Q: What does r2SCAN meta-GGA give for monoclinic YPt2Al3 [No. 12]?
A: The occupation n_4d per Y atom is 1.9, the centre of gravity of the occupied Y 4d states with respect to the Fermi energy is -2.52 eV, the occupation n_5d per Pt atom is 9.0, the centre of gravity of the occupied Pt 5d states with respect to the Fermi energy is -4.10 eV, the occupation n_3p per Al atom is 2.2 and the centre of gravity of the occupied Al 3p states with respect to the Fermi energy is -3.73 eV.

Task: estimate the r2SCAN meta-GGA result for trigonal PdAu3In3Sn3 [No. 156].
Answer: occupation n_5p per In atom 1.9, centre of gravity of the occupied In 5p states with respect to the Fermi energy -3.81 eV, occupation n_5s per Sn atom 1.6, centre of gravity of the occupied Sn 5s states with respect to the Fermi energy -7.12 eV, occupation n_5p per Sn atom 2.6 and centre of gravity of the occupied Sn 5p states with respect to the Fermi energy -3.34 eV

Task: estimate the r2SCAN meta-GGA result for hexagonal Er5Ga3 [No. 193].
Answer: occupation n_5d per Er atom 1.9, centre of gravity of the occupied Er 5d states with respect to the Fermi energy -1.45 eV, occupation n_4s per Ga atom 1.2, centre of gravity of the occupied Ga 4s states with respect to the Fermi energy -5.96 eV, occupation n_4p per Ga atom 2.6 and centre of gravity of the occupied Ga 4p states with respect to the Fermi energy -1.32 eV

Q: What does r2SCAN meta-GGA give for rhombohedral Na2LaAtO6 [No. 148]?
A: The occupation n_5d per La atom is 1.2, the lanthanum 5d band centre (filled states only, valence band top at zero) is -2.33 eV, the occupation n_4f per La atom is 0.2, the lanthanum 4f band centre (filled states only, valence band top at zero) is -1.24 eV, the occupation n_6p per At atom is 1.5 and the astatine 6p band centre (filled states only, valence band top at zero) is -4.92 eV.

Task: estimate the r2SCAN meta-GGA result for orthorhombic PTeO5 [No. 62].
Answer: occupation n_2p per O atom 4.9 and centre of gravity of the occupied O 2p states with respect to the Fermi energy -4.51 eV

Task: estimate the r2SCAN meta-GGA result for K2PaSbO6 [P4/mmm].
Answer: occupation n_3p per K atom 6.0, potassium 3p band centre (filled states only, valence band top at zero) -11.69 eV, occupation n_6d per Pa atom 1.7, protactinium 6d band centre (filled states only, valence band top at zero) -3.38 eV, occupation n_5f per Pa atom 1.5 and protactinium 5f band centre (filled states only, valence band top at zero) -2.25 eV

Task: estimate the r2SCAN meta-GGA result for tetragonal ZrRuIrSn [No. 119].
Answer: occupation n_5s per Sn atom 1.3, centre of gravity of the occupied Sn 5s states with respect to the Fermi energy -8.94 eV, occupation n_5p per Sn atom 2.7 and centre of gravity of the occupied Sn 5p states with respect to the Fermi energy -4.39 eV

Q: What does r2SCAN meta-GGA give for Ta3W3Mo2 [Immm]?
A: The occupation n_5d per Ta atom is 4.0, the centre of gravity of the occupied Ta 5d states with respect to the Fermi energy is -2.27 eV, the occupation n_5d per W atom is 5.0, the centre of gravity of the occupied W 5d states with respect to the Fermi energy is -2.21 eV, the occupation n_4d per Mo atom is 5.2 and the centre of gravity of the occupied Mo 4d states with respect to the Fermi energy is -2.43 eV.

Task: estimate the r2SCAN+rVV10 result for rhombohedral CaSnSe3 [No. 148].
Answer: occupation n_5s per Sn atom 1.2, tin 5s band centre (filled states only, valence band top at zero) -7.38 eV, occupation n_5p per Sn atom 2.0, occupation n_4p per Se atom 4.8 and selenium 4p band centre (filled states only, valence band top at zero) -1.61 eV

Q: What does r2SCAN meta-GGA give for monoclinic Na2ZnPH [No. 11]?
A: The occupation n_3d per Zn atom is 10, the zinc 3d band centre (filled states only, valence band top at zero) is -6.98 eV, the occupation n_3p per P atom is 4.8, the phosphorus 3p band centre (filled states only, valence band top at zero) is -1.87 eV, the occupation n_1s per H atom is 1.6 and the hydrogen 1s band centre (filled states only, valence band top at zero) is -3.89 eV.

Q: What does r2SCAN meta-GGA give for orthorhombic ZrPTe [No. 71]?
A: The occupation n_5p per Te atom is 4.3 and the centre of gravity of the occupied Te 5p states with respect to the Fermi energy is -2.66 eV.

Task: estimate the r2SCAN+rVV10 result for triclinic C16H17N3O3 [No. 2].
Answer: occupation n_2p per N atom 2.7 and nitrogen 2p band centre (filled states only, valence band top at zero) -5.31 eV